formula	system	functional	remark	result
clean, OH-free siloxane surface of α-quartz SiO₂(0001)	reaction ZrCl4 → ZrCl3* + Cl* (dissociative adsorption), 1.44 nm² cell	transition-state theory on HSE06-D3(BJ)//r2SCAN+rVV10 with a ωB97M-V cluster correction	r2SCAN+rVV10 missed its lab check on barriers; may be largely strain	log10 of the rate constant of crossing the barrier in s⁻¹ (from the adsorbed state, 300 °C) -21.2; log10 of the rate constant of crossing the barrier in s⁻¹ (from the adsorbed state, 400 °C) -16.3
a-Si₃N₄ (NH₂ areal density = 4.3 nm⁻², NH areal density = 4.3 nm⁻²)	etch step (*N)2SiF2 + HF(g) + H2O(g) → (*N)SiF3 + *NH + H2O(g) (HF breaking the Si-N back bond, with H2O as the proton's relay; once the site has reacted with 1 HF), at the Si that starts bonded to F at 1.59, F at 1.61, N at 1.73 and N at 1.75 Å, whose 1.73 Å bond breaks, 1.16 nm² cell	transition-state theory on rev-vdW-DF2//r2SCAN+rVV10	r2SCAN+rVV10 missed its lab check on barriers; a proton is already shared or passed in the adsorbed state; its edge-sharing tetrahedra may be unusually reactive; one patch of a glass that a learned potential made; one site of one small amorphous model; the surface is metastable, as it has a lower form	log10 of the rate constant of crossing the barrier in s⁻¹ (from the adsorbed state, 25 °C) -11.7; log10 of the rate constant of crossing the barrier in s⁻¹ (from the adsorbed state, 250 °C) -1.6; log10 of the rate constant of crossing the barrier in s⁻¹ (from the adsorbed state, 600 °C) 3.7
H-terminated Ge(001)-(2×1)	reaction H* + H* → H2(g) (recombinative desorption) at facing atoms of two dimer rows (Ge-H and Ge-H), 2.56 nm² cell	transition-state theory on HSE06-D3(BJ)//r2SCAN+rVV10	r2SCAN+rVV10 missed its lab check on barriers	log10 of the rate constant of crossing the barrier in s⁻¹ (300 °C) -4.8; log10 of the rate constant of crossing the barrier in s⁻¹ (400 °C) -2.1; log10 of the rate constant of crossing the barrier in s⁻¹ (500 °C) 0.0